## PuGa3 [P63/mmc], Al substituting for Ga, 1 in 18
DFT-r2SCAN results
remark: not the ground state
density of states within about 0.4 eV of the Fermi energy: 0.741 states/eV per atom
DOS spin polarization near EF: 52.27 %
total magnetic moment per cell: 30.62 μB
max. atomic spin moment ms: 5.013 μB

## In₃Ca₉O₂ [P-3m1], Sn substituting for In (site 2 of 2), 1 in 6
DFT-r2SCAN results
density of states within about 0.4 eV of the Fermi energy: 0.599 states/eV per atom

## Ni₃Pd₂Fe₂Mn₃ [P4mm], Au substituting for Pd (next to 8 Fe and 4 Pd), 25% Au
AM05 results
density of states within about 0.4 eV of the Fermi energy: 0.863 states/eV per atom
DOS spin polarization near EF: -42.05 %
total magnetic moment per cell: 38.39 μB
max. atomic spin moment ms: 3.529 μB

## RuTaBaAs₂ [I-4m2], Sn substituting for As, 1 in 10
r2SCAN+SOC results
density of states within about 0.4 eV of the Fermi energy: 0.465 states/eV per atom

## WRuCu2Al6 [Amm2], neutral Ru-on-Al antisite (site 3 of 6), 30-atom cell
DFT-HSE06 results
density of states within about 0.4 eV of the Fermi energy: 0.312 states/eV per atom

## AgAuZrHf [P4mm], neutral Au-on-Zr antisite defect, 32-atom cell
DFT-PBEsol results
density of states within about 0.4 eV of the Fermi energy: 0.568 states/eV per atom

## Al₄Pd₄Ca₃ [I-42m], Zn substituting for Pd, 1 in 12
DFT-HSE06 results
density of states within about 0.4 eV of the Fermi energy: 0.385 states/eV per atom

## Ir2CoNi [I4/mmm], Zn substituting for Co, 20% Zn
HISS results
remark: doubtful: the cells may be in different spin or electronic states, so their differences needn't come from the stated change
density of states within about 0.4 eV of the Fermi energy: 0.388 states/eV per atom
DOS spin polarization near EF: -30.84 %
total magnetic moment per cell: 24.31 μB

## Zr5N5O2 [C2/m]
optPBE-vdW results
density of states within about 0.4 eV of the Fermi energy: 0.127 states/eV per atom

## W₃NbSSe₇ [Pm], neutral Se vacancy (site 2 of 7), 24-atom cell
DFT-HSE06 results
density of states within about 0.4 eV of the Fermi energy: 0.277 states/eV per atom

## IrYGe [Pnma]
HSEsol results
density of states within about 0.4 eV of the Fermi energy: 0.256 states/eV per atom

## MnFeCo3Ni2Pd [P-1]
DFT-r2SCAN results
density of states within about 0.4 eV of the Fermi energy: 0.654 states/eV per atom
DOS spin polarization near EF: -56.73 %
max. atomic spin moment ms: 3.655 μB
mixing energy relative to MnFeCo₃Ni₃ and MnFeCo₃Pd₃ in the C2/m structure: 28.64 meV atom⁻¹

## Zn₄Cu₅Ag [P4/mmm]
r2SCAN+D3(BJ)-ATM results
remark: doubtful
density of states within about 0.4 eV of the Fermi energy: 0.225 states/eV per atom

## Ga₂Mo₂C [P6₃/mmc], vanadium substituting for Mo, 25% V
DFT-HSE06 results
density of states within about 0.4 eV of the Fermi energy: 0.358 states/eV per atom

## CoNiSi [Pnma], Mo substituting for Co, 1 in 8
DFT-PBEsol results
density of states within about 0.4 eV of the Fermi energy: 0.830 states/eV per atom

## Pt₃TeSSe₄ [P3m1]
r2SCAN+D3(BJ) results
density of states within about 0.4 eV of the Fermi energy: 0.227 states/eV per atom

## GaNi₇As₂ [I4/mmm], P substituting for As, 1 in 10
SG4 results
density of states within about 0.4 eV of the Fermi energy: 0.588 states/eV per atom

## MnPtCu2 [P4/mmm], neutral Mn-on-Pt antisite, 32-atom cell
DFT-PBEsol results
density of states within about 0.4 eV of the Fermi energy: 0.459 states/eV per atom
DOS spin polarization near EF: -34.79 %
total magnetic moment per cell: 38.68 μB
max. atomic spin moment ms: 3.721 μB

## Pt₂Rh [I4/mmm], Pd substituting for Rh, 1 in 9
HSE12 results
density of states within about 0.4 eV of the Fermi energy: 0.950 states/eV per atom

## Cu₆YO₈ [Fm-3m]
DFT-PBEsol results
density of states within about 0.4 eV of the Fermi energy: 0.458 states/eV per atom

## LaRh2O6 [P-31m]
DFT-r2SCAN results
density of states within about 0.4 eV of the Fermi energy: 0.458 states/eV per atom
DOS spin polarization near EF: -55.14 %
max. atomic spin moment ms: 0.814 μB

## Ni₃IrSi₂ [Pmc2₁], Fe substituting for Ni (next to 8 Ni and 5 Si), 1 in 12
DFT-HSE06 results
density of states within about 0.4 eV of the Fermi energy: 0.188 states/eV per atom
DOS spin polarization near EF: -9.82 %
total magnetic moment per cell: 2.88 μB
max. atomic spin moment ms: 2.851 μB

## WIrO₅ [Amm2]
DFT-r2SCAN results
density of states within about 0.4 eV of the Fermi energy: 0.248 states/eV per atom

## Ni₃Pt [P6₃/mmc]
HSE12s results
remark: doubtful: the cells may be in different spin or electronic states, so their differences needn't come from the stated change
density of states within about 0.4 eV of the Fermi energy: 0.322 states/eV per atom
DOS spin polarization near EF: -48.95 %
max. atomic spin moment ms: 1.296 μB